Simulation summary

strained Si:Al (N_Al = 4×10¹⁴ cm⁻³, ε = +0.4%) / VASP (PBEsol) / binding energy (BE) 40.0 meV / r_rms 2.68 nm
+0.43% strained GaP with Mg doping of 2 × 10¹⁶ cm⁻³ / VASP (PBEsol) / binding energy (BE) 44.5 meV / r_rms 2.55 nm
strained Si (ε = +0.32%) doped to N_Ga = 3 × 10¹³ cm⁻³ / VASP (PBEsol) / binding energy (BE) 42.9 meV / carrier freezeout temperature (T_fo) 54.7 K
InP (dopant: Zn, doping level: 1×10¹³/cm³, strain: +0.6%) / VASP (r²SCAN) / binding energy (BE) 38.0 meV / r_rms 2.64 nm / carrier freezeout temperature (T_fo) 45.0 K
InP (dopant: Mg, doping level: 2.3×10¹³/cm³, strain: +0.6%) / effective-mass theory with HSE06 parameters and dopant level / binding energy (BE) 30.9 meV / r_rms 3.18 nm
GaAs (dopant: Hg, doping level: 1×10¹³/cm³, strain: +0.3%) / VASP (r²SCAN) / binding energy (BE) 35.2 meV / r_rms 2.94 nm / carrier freezeout temperature (T_fo) 43.3 K
GaAs (dopant: Ge, doping level: 1×10¹³/cm³, strain: +0.26%) / VASP (r²SCAN) / binding energy (BE) 28.8 meV / r_rms 3.51 nm / carrier freezeout temperature (T_fo) 36.4 K
silicon containing 1×10¹⁵ bismuth atoms per cubic centimeter / VASP (r²SCAN) / binding energy (BE) 56.6 meV / carrier freezeout temperature (T_fo) 80.4 K
strained Si (ε = +0.315%) doped to N_B = 2 × 10¹³ cm⁻³ / VASP (PBEsol) / binding energy (BE) 36.0 meV / r_rms 2.96 nm / carrier freezeout temperature (T_fo) 45.5 K
GaAs (dopant: Si, doping level: 1×10¹³/cm³, strain: +0.26%) / VASP (r²SCAN) / binding energy (BE) 26.2 meV / r_rms 3.79 nm / carrier freezeout temperature (T_fo) 33.7 K
InP (dopant: Cd, doping level: 1×10¹³/cm³, strain: +0.58%) / effective-mass theory with HSE06 parameters and dopant level / binding energy (BE) 39.7 meV / r_rms 2.55 nm
GaAs (dopant: Zn, doping level: 2×10¹³/cm³, strain: +0.55%) / effective-mass theory with HSE06 parameters and dopant level / binding energy (BE) 21.8 meV / r_rms 4.30 nm
SiC (dopant: P, doping level: 1×10¹³/cm³, strain: +0.6%) / VASP (PBEsol) / binding energy (BE) 44.0 meV / r_rms 2.98 nm / carrier freezeout temperature (T_fo) 49.4 K
strained Si (ε = +0.52%) with As concentration 1.2×10¹⁵ cm⁻³ / VASP (PBEsol) / binding energy (BE) 33.2 meV / r_rms 3.37 nm / carrier freezeout temperature (T_fo) 62.3 K